Calculated properties

1. clean (-111) face of HfO2 in the monoclinic phase, I atom (bonded to Hf) of intact adsorbed HfI4, adsorbed at a surface density of 0.76 × 10¹⁴ per cm²: PBEsol ΔSCF on r2SCAN+rVV10 geometries (remark: not checked against measurements) I 3d5/2 binding energy shift relative to I bonded to Hf in gas-phase HfI4 -2.14 eV
2. bare MgO(100), I atom (bonded to Si, and to Mg of the surface; one of 2 alike) of intact adsorbed SiH2I2, coverage 0.71 per nm²: PBEsol ΔSCF on r2SCAN+rVV10 geometries (remark: not checked against measurements) I 3d5/2 binding energy shift relative to I bonded to Si in gas-phase SiH2I2 -2.73 eV
3. clean (-111) face of ZrO2 in the monoclinic phase, I atom (bonded to Zr of the surface) of intact adsorbed SiH2I2, adsorbed at a surface density of 0.75 × 10¹⁴ per cm²: r2SCAN ΔSCF on r2SCAN+rVV10 geometries (remark: not checked against measurements; partly dissociated, with a bond stretched by over 18%; at best metastable, as a reacted form is lower) I 3d5/2 binding energy shift relative to I bonded to Si in gas-phase SiH2I2 -2.49 eV, ΔBE_initial(I 3d5/2) vs. I bonded to Si in SiH2I2(g) -0.94 eV, I 3d5/2 BE shift due to final-state effects, referenced to I bound to Si in SiH2I2 vapor -1.55 eV
4. clean In0.5Ga0.5As(110), I atom (in H2ISi; bonded to Si) of reacted SiH2I2 (split into H2ISi (on As) and I (on In)), adsorbed at a surface density of 0.69 × 10¹⁴ per cm²: HSE06 ΔSCF on r2SCAN+rVV10 geometries (remark: not checked against measurements; the alloy is an ordered stand-in; other products may be lower) I 3d5/2 binding energy shift relative to I bonded to Si in gas-phase SiH2I2 -1.35 eV